a mean-field microkinetic model on rev-vdW-DF2 (worse than guessing on published processes) predicts that the Ir(CH₂CHCH₂)(CO)₃/O₃ thermal ALD process for Ir on Ir(111) (doses: 10 Pa for 2 s then 100 Pa for 10 s, with 5 s purges) (remark: this model missed its lab check; the model has no sink for the precursor's carbon, so any that stays limits growth; saturation is unsure, as dense layers rebuild the surface; self-limited growth; growth that counts as self-limited may still rise with the dose) has a net Ir growth per cycle (200 °C) of 13 atoms/nm².